Calculated properties

| Compound | Space group | Method | Cell volume per atom [Å³/atom] |
|---|---|---|---|
| CaBiTaO5 | Pbca | HSE06 hybrid DFT | 14.4 |